Relaxed structures from a DFT study of these cases:
- bulk wurtzite Al0.67Sc0.33N; ordered alloy with zigzag chains of the rarer cation, stress-free
- bulk bcc Mo; stress-free
- bulk fcc Al; stress-free
- a shorted capacitor of wurtzite Al0.67Sc0.33N (0001) on Mo(110) and under Al(111); 8 cation planes thick, ordered alloy with zigzag chains of the rarer cation, bcc Mo and fcc Al strained to fit the film, abrupt single-domain model

They can include metastable forms, forms that only their symmetry keeps from distorting, and reference structures, such as a clean host or a free molecule. Many lattices were held, and may come from another functional. Learned potentials proposed many of the starting structures, and made any amorphous part.

A periodic stack of film and electrode (108 Al, 60 Mo, 72 N and 24 Sc atoms), relaxed in r2SCAN+rVV10 with its third lattice vector free:
264
Lattice="5.6364 0 0 -2.8182 14.7152 0 -0.8456 -1.5857 42.9412" pbc="T T T"
Al -0.055 6.536 0.01
N 2.879 1.803 1.795
N 0.025 3.087 1.816
N 3.009 11.64 1.802
N 0.163 12.852 1.782
N 0.073 6.637 1.879
N 2.883 7.959 1.855
N 5.462 0.011 2.042
N -0.125 9.769 2.045
N 2.598 4.863 2.083
Sc 1.942 -0.053 2.246
Sc 1.986 9.806 2.275
Sc -0.944 4.885 2.35
Al -0.962 8.095 2.438
Al 1.908 13.02 2.435
Al 4.635 1.666 2.463
Al 1.8 3.189 2.461
Al 1.832 6.553 2.491
Al -0.888 11.458 2.451
N 4.568 1.766 4.326
N 1.738 3.068 4.327
N -1.036 8 4.321
N -1.004 11.567 4.318
N 1.808 12.903 4.307
N 2.029 -0.041 4.445
N 1.775 6.66 4.361
N -0.827 4.877 4.518
N 2.048 9.793 4.465
Sc -0.055 -0.016 4.79
Sc 2.718 4.861 4.831
Sc -0.039 9.774 4.794
Al 2.795 1.634 4.92
Al -0.029 3.199 4.939
Al -0.012 6.556 4.93
Al 2.826 8.113 4.919
Al 2.848 11.46 4.913
Al 0.025 13.016 4.911
N 2.878 1.741 6.801
N 0.06 3.097 6.813
N 0.065 6.657 6.81
N 2.891 8.012 6.804
N 2.906 11.566 6.793
N 0.086 12.914 6.792
N -0.15 -0.023 6.963
N 2.65 4.872 6.993
N -0.142 9.783 6.971
Sc 1.925 -0.037 7.331
Sc -0.9 4.881 7.32
Sc 1.936 9.791 7.322
Al 4.664 1.643 7.396
Al 1.843 3.191 7.404
Al 1.85 6.561 7.394
Al -0.962 8.112 7.395
Al -0.949 11.46 7.386
Al 1.867 13.014 7.387
N 4.592 1.745 9.278
N 1.774 3.093 9.281
N 1.778 6.66 9.277
N -1.039 8.01 9.276
N -1.032 11.562 9.27
N 1.785 12.914 9.27
N 2.004 -0.031 9.494
N -0.817 4.878 9.49
N 2.009 9.788 9.49
Sc -0.085 -0.027 9.823
Sc 2.727 4.878 9.807
Sc -0.081 9.784 9.812
Al 2.817 1.656 9.884
Al -0.004 3.19 9.88
Al -0.001 6.566 9.877
Al 2.821 8.099 9.879
Al 2.827 11.473 9.877
Al 0.008 13 9.879
N 2.898 1.762 11.761
N 0.08 3.087 11.757
N 0.081 6.669 11.755
N 2.902 7.993 11.757
N 2.907 11.577 11.753
N 0.091 12.896 11.756
N -0.158 -0.026 11.995
N 2.654 4.877 11.984
N -0.157 9.782 11.988
Sc 1.953 -0.03 12.263
Sc -0.872 4.879 12.255
Sc 1.953 9.785 12.257
Al 4.667 1.668 12.381
Al 1.848 3.187 12.381
Al 1.849 6.57 12.374
Al -0.967 8.09 12.38
Al -0.963 11.476 12.375
Al 1.855 12.994 12.383
N 4.587 1.777 14.259
N 1.769 3.078 14.266
N 1.768 6.678 14.254
N -1.047 7.981 14.263
N -1.047 11.585 14.253
N 1.773 12.886 14.264
N 2.039 -0.026 14.411
N -0.784 4.878 14.404
N 2.039 9.784 14.405
Sc -0.061 -0.021 14.688
Sc 2.757 4.883 14.695
Sc -0.059 9.787 14.687
Al 2.817 1.642 14.87
Al -0.007 3.212 14.868
Al -0.002 6.542 14.867
Al 2.812 8.113 14.862
Al 2.82 11.449 14.867
Al -0.004 13.017 14.864
N -0.169 -0.018 16.799
N 2.88 1.745 16.772
N 0.054 3.107 16.769
N 2.648 4.888 16.809
N 0.058 6.645 16.769
N 2.871 8.008 16.76
N -0.171 9.789 16.797
N 2.881 11.552 16.767
N 0.057 12.911 16.761
Al 4.68 1.615 17.321
Al 1.861 3.242 17.296
Al 1.856 6.523 17.321
Al -0.96 8.145 17.287
Al -0.957 11.424 17.319
Al 1.863 13.051 17.286
Sc 1.873 -0.032 17.352
Sc -0.948 4.876 17.372
Sc 1.871 9.779 17.354
Al 3.236 0.706 20.025
Al 0.413 0.759 20.014
Al -1.031 3.159 20.02
Al 1.815 3.176 20.038
Al 0.426 5.591 20.043
Al 3.234 5.646 20.038
Al -1.02 8.071 20.019
Al 1.771 8.064 19.996
Al -2.411 10.505 20.013
Al 0.396 10.566 20.001
Al -1.051 12.989 19.989
Al 1.796 12.999 20.013
Al 1.816 -0.085 22.32
Al 4.639 -0.087 22.293
Al 0.401 2.372 22.318
Al 3.225 2.364 22.316
Al 1.815 4.802 22.333
Al 0.398 7.251 22.289
Al 3.211 7.257 22.296
Al -1.011 9.705 22.279
Al 1.801 9.708 22.304
Al -2.42 12.168 22.265
Al 0.393 12.176 22.27
Al -1.01 4.806 22.362
Al 3.244 -0.899 24.586
Al 0.383 8.875 24.598
Al 3.209 8.885 24.594
Al -1.012 11.348 24.568
Al 1.802 11.354 24.565
Al -2.401 13.803 24.587
Al 1.833 1.557 24.651
Al 4.653 1.553 24.654
Al 0.413 4 24.69
Al 3.228 3.992 24.692
Al -1.027 6.444 24.652
Al 1.796 6.444 24.659
Al -2.437 10.526 26.847
Al 0.378 10.526 26.845
Al 0.451 0.719 26.932
Al 3.266 0.717 26.931
Al -1.063 8.103 26.943
Al 1.755 8.101 26.931
Al -0.966 12.978 26.856
Al 1.853 12.978 26.862
Al -0.991 3.188 26.996
Al 1.825 3.188 27.003
Al 0.375 5.657 26.996
Al 3.191 5.659 26.997
Al -2.368 12.212 29.095
Al 0.449 12.21 29.094
Al 2.042 -0.161 29.237
Al 4.856 -0.157 29.237
Al -1.229 9.84 29.203
Al 1.591 9.84 29.197
Al 0.571 2.273 29.31
Al 3.392 2.277 29.312
Al -1.015 4.812 29.318
Al 1.802 4.816 29.323
Al 0.208 7.378 29.295
Al 3.025 7.377 29.289
Mo 1.797 8.504 31.449
Mo -2.9 10.981 31.414
Mo -0.084 10.98 31.415
Mo -1.997 13.46 31.44
Mo 0.828 13.46 31.438
Mo -1.017 1.208 31.496
Mo 1.798 1.204 31.494
Mo -0.067 3.633 31.497
Mo 2.75 3.633 31.503
Mo -1.951 6.063 31.478
Mo 0.868 6.062 31.484
Mo -1.021 8.503 31.456
Mo -1.975 9.758 33.627
Mo 0.838 9.759 33.634
Mo 1.784 12.206 33.642
Mo -0.079 -0.058 33.678
Mo 2.748 -0.055 33.666
Mo 0.874 2.395 33.707
Mo 3.695 2.397 33.702
Mo -1.008 4.846 33.689
Mo 1.807 4.847 33.688
Mo -0.084 7.298 33.663
Mo 2.728 7.3 33.679
Mo -1.031 12.212 33.651
Mo 0.87 -1.274 35.869
Mo 3.673 -1.278 35.89
Mo -1.001 1.163 35.92
Mo 1.814 1.168 35.908
Mo -0.054 3.626 35.927
Mo 2.776 3.633 35.913
Mo -1.964 6.077 35.883
Mo 0.845 6.072 35.891
Mo -1.035 8.535 35.854
Mo 1.774 8.535 35.864
Mo -2.945 10.987 35.852
Mo -0.106 10.978 35.87
Mo -2.048 9.774 38.041
Mo 2.756 -0.062 38.136
Mo 1.874 4.853 38.12
Mo -0.122 7.305 38.078
Mo 2.691 7.313 38.05
Mo 0.782 9.75 38.145
Mo -1.08 12.18 38.1
Mo 1.764 12.203 38.083
Mo -0.036 -0.06 38.161
Mo 0.934 2.418 38.168
Mo 3.753 2.381 38.163
Mo -0.96 4.865 38.153
Mo 3.588 -1.182 40.211
Mo 0.988 6.017 40.244
Mo -1.399 8.74 40.161
Mo 0.828 -1.474 40.342
Mo -0.796 1.075 40.328
Mo 3.026 3.573 40.288
Mo -0.127 10.976 40.285
Mo 1.872 1.212 40.387
Mo -0.046 3.69 40.357
Mo -1.95 6.254 40.371
Mo 1.431 8.328 40.441
Mo -3.14 10.97 40.421
N 3.548 0.267 42.032
N -1.768 10.037 42.013
N 0.683 1.412 42.191
N 0.845 5.056 42.234
N 1.038 11.332 42.185
N -1.875 6.402 42.431
N 3.851 3.336 42.589
N 1.272 8.232 42.672
N -1.689 13.08 42.695
Sc 4.701 -1.522 42.792
Sc 1.761 3.251 42.838
Sc -0.835 8.168 42.783
Al 1.845 0.05 42.882
Al -1.033 1.658 42.917
Al 1.975 6.492 42.91
Al 2.074 9.894 42.898
Al -0.781 11.459 42.868

A periodic stack of film and electrode (108 Al, 60 Mo, 72 N and 24 Sc atoms), relaxed in r2SCAN+rVV10 with its third lattice vector free:
264
Lattice="5.6364 0 0 -2.8182 14.7152 0 -0.0748 5.3799 43.0877" pbc="T T T"
N 2.907 1.777 1.808
N 0.089 3.117 1.814
N 0.094 6.688 1.805
N 2.913 8.023 1.808
N 2.91 11.588 1.803
N 0.093 12.926 1.81
N 2.675 4.899 1.868
N -0.141 9.806 1.86
N 2.673 14.71 1.862
Sc 4.745 4.903 2.291
Sc 1.927 9.806 2.293
Sc -0.894 14.709 2.293
Al 4.696 1.653 2.381
Al 1.878 3.239 2.383
Al 1.882 6.561 2.38
Al -0.936 8.148 2.381
Al -0.938 11.463 2.378
Al 1.881 13.05 2.38
N 4.63 1.76 4.263
N 1.812 3.134 4.264
N 1.813 6.667 4.263
N -1.005 8.042 4.264
N -1.005 11.568 4.261
N 1.815 12.944 4.262
N -0.792 4.9 4.45
N 2.025 9.806 4.452
N -0.792 14.709 4.452
Sc 2.767 4.899 4.827
Sc -0.05 9.805 4.833
Sc 2.766 14.71 4.828
Al 2.845 1.677 4.864
Al 0.027 3.218 4.864
Al 0.027 6.581 4.864
Al 2.845 8.124 4.864
Al 2.847 11.486 4.865
Al 0.028 13.027 4.861
N 2.926 1.78 6.746
N 0.107 3.116 6.747
N 0.105 6.68 6.746
N 2.923 8.022 6.747
N 2.928 11.587 6.748
N 0.109 12.924 6.743
N 2.691 4.898 6.965
N -0.125 9.803 6.974
N 2.692 14.71 6.964
Sc 4.785 4.897 7.285
Sc 1.971 9.805 7.288
Sc -0.847 14.71 7.276
Al 4.7 1.681 7.369
Al 1.881 3.213 7.372
Al 1.88 6.583 7.365
Al -0.938 8.115 7.368
Al -0.934 11.492 7.37
Al 1.882 13.024 7.366
N 4.626 1.777 9.245
N 1.807 3.112 9.25
N 1.8 6.679 9.24
N -1.017 8.012 9.243
N -1.01 11.592 9.246
N 1.807 12.926 9.24
N 4.858 4.893 9.434
N 2.043 9.803 9.441
N -0.769 14.711 9.418
Sc 2.767 4.898 9.772
Sc -0.055 9.8 9.76
Sc 2.779 14.709 9.759
Al 2.851 1.67 9.86
Al 0.029 3.214 9.863
Al 0.026 6.573 9.856
Al 2.843 8.114 9.854
Al 2.848 11.492 9.855
Al 0.033 13.036 9.856
N 2.929 1.765 11.739
N 0.107 3.112 11.74
N 0.1 6.672 11.728
N 2.916 8.009 11.726
N 2.925 11.596 11.727
N 0.111 12.941 11.731
N 2.686 4.898 11.936
N -0.135 9.797 11.922
N 2.706 14.71 11.909
Sc 1.97 9.804 12.229
Al 1.887 3.207 12.348
Sc 4.781 4.893 12.269
Al -0.946 8.106 12.338
Al -0.931 11.495 12.328
Al 1.89 13.04 12.343
Sc -0.856 14.711 12.292
Al 4.71 1.663 12.351
Al 1.869 6.58 12.353
N 1.82 3.102 14.224
N 1.774 6.69 14.234
N -1.035 7.995 14.212
N -1.001 11.598 14.196
N 1.816 12.943 14.221
N 1.825 16.469 14.23
N 4.861 4.883 14.423
N 2.058 9.805 14.369
N -0.771 14.716 14.465
Sc 2.757 4.904 14.729
Sc -0.043 9.791 14.668
Al 0.043 3.205 14.838
Al 2.833 8.124 14.829
Al 2.86 11.483 14.801
Al 0.038 13.017 14.842
Sc 2.778 14.702 14.813
Al 0 6.575 14.862
Al 0.056 16.399 14.86
N 0.132 3.092 16.71
N 2.894 8.022 16.726
N 2.95 11.578 16.669
N 0.126 12.893 16.717
N 2.622 4.914 16.839
N 0.042 6.69 16.763
N -0.118 9.783 16.766
N 0.169 16.524 16.751
N 2.718 14.688 16.991
Sc 1.95 9.825 17.236
Al 1.902 3.24 17.341
Sc 4.727 4.862 17.293
Al 1.833 6.572 17.324
Al -0.964 8.191 17.346
Al -0.905 11.409 17.305
Sc -0.797 14.703 17.283
Al 1.912 12.995 17.356
Al 1.949 16.381 17.395
Mo 2.655 14.665 19.656
Mo 1.862 4.9 19.757
Mo 0.777 2.498 19.875
Mo -0.038 7.267 19.877
Mo 2.781 7.424 19.876
Mo 0.772 9.839 19.932
Mo 0.775 17.142 19.89
Mo 3.684 9.867 19.964
Mo 1.739 12.232 19.993
Mo -1.072 12.297 19.971
Mo -0.14 14.683 20.049
Mo 4.619 4.869 20.064
Mo -0.083 3.668 22.067
Mo 2.684 3.659 22.052
Mo 0.877 6.132 22.063
Mo 3.64 6.141 22.068
Mo -1.023 8.575 22.09
Mo 1.779 8.585 22.069
Mo -0.108 11.03 22.135
Mo 2.713 11.013 22.128
Mo -2.027 13.484 22.113
Mo 0.846 13.493 22.116
Mo -1.109 15.916 22.054
Mo 1.776 15.937 22.052
Mo 1.776 4.903 24.294
Mo 4.584 4.896 24.296
Mo -0.1 7.353 24.307
Mo 2.722 7.36 24.318
Mo 0.834 9.8 24.346
Mo 3.652 9.804 24.343
Mo -0.115 14.706 24.32
Mo 2.701 14.705 24.326
Mo -1.989 17.159 24.303
Mo 0.823 17.157 24.279
Mo -1.048 12.258 24.351
Mo 1.767 12.25 24.36
Mo -0.111 3.669 26.503
Mo 2.706 3.675 26.515
Mo 0.828 6.125 26.513
Mo 3.656 6.122 26.517
Mo -1.047 15.939 26.52
Mo 1.766 15.934 26.521
Mo -1.045 8.582 26.564
Mo 1.778 8.577 26.553
Mo -0.103 11.027 26.584
Mo 2.714 11.036 26.578
Mo -1.984 13.481 26.565
Mo 0.829 13.482 26.568
Mo 1.761 4.885 28.7
Mo 4.58 4.889 28.711
Mo -0.094 7.317 28.727
Mo 2.715 7.317 28.731
Mo -0.118 14.736 28.742
Mo 2.703 14.741 28.724
Mo -2.003 17.174 28.717
Mo 0.818 17.176 28.702
Mo 0.865 9.792 28.784
Mo 3.686 9.779 28.791
Mo -1.055 12.269 28.793
Mo 1.768 12.264 28.795
Al 1.155 6.251 30.895
Al 3.973 6.253 30.894
Al -1.28 15.883 30.893
Al 1.537 15.88 30.882
Al -0.064 18.436 30.864
Al 2.749 18.435 30.882
Al -0.297 8.674 30.979
Al 2.519 8.667 30.99
Al 0.202 13.407 30.979
Al 3.025 13.411 30.959
Al 1.354 11.023 31.116
Al 4.156 11.022 31.12
Al 2.733 5.316 33.195
Al 2.821 15.123 33.221
Al -1.433 17.567 33.174
Al 1.365 17.574 33.173
Al -0.087 5.33 33.251
Al 1.282 7.801 33.268
Al 4.118 7.796 33.26
Al -0.091 10.247 33.347
Al -1.427 12.722 33.325
Al 1.402 12.714 33.326
Al 0.002 15.139 33.277
Al 2.727 10.254 33.392
Al 2.768 16.808 35.439
Al 1.351 4.523 35.527
Al 4.144 4.52 35.53
Al 2.736 6.977 35.466
Al -0.041 11.904 35.547
Al -0.058 16.829 35.546
Al -0.089 7.002 35.571
Al 1.322 9.416 35.643
Al 4.17 9.422 35.635
Al 2.773 11.933 35.65
Al -1.458 14.362 35.599
Al 1.387 14.361 35.593
Al 1.403 6.156 37.768
Al 4.125 6.204 37.789
Al 2.723 8.536 37.838
Al 4.236 11.087 37.839
Al -0.071 13.481 37.841
Al 1.42 16.004 37.782
Al -1.494 16.054 37.8
Al 2.734 18.384 37.793
Al 1.328 11.122 37.852
Al -0.069 8.609 38.14
Al 2.766 13.554 38.144
Al -0.06 18.434 38.131
Al -0.054 5.366 39.779
Al 2.782 10.221 39.809
Al -0.038 15.205 39.783
Al 4.232 7.532 40.484
Al 1.489 8.011 40.494
Al 1.456 12.42 40.481
Al -1.289 12.95 40.478
Al -1.396 17.36 40.482
Al 1.509 17.845 40.478
Al 2.41 5.397 40.625
Al -0.398 10.296 40.636
Al 2.423 15.211 40.621
N 4.503 7.234 42.367
N 1.676 8.419 42.366
N 1.699 12.135 42.366
N -1.13 13.333 42.355
N -1.127 17.044 42.363
N 1.68 18.233 42.356
N 2.056 5.369 42.573
N -0.756 10.278 42.58
N 2.063 15.18 42.566
Sc 5.52 5.374 42.733
Sc 2.705 10.274 42.74
Sc -0.11 15.188 42.733
Al 2.767 7.055 43.035
Al -0.051 8.595 43.044
Al -0.042 11.966 43.032
Al 2.777 13.502 43.036
Al 2.772 16.868 43.029
Al -0.047 18.405 43.038
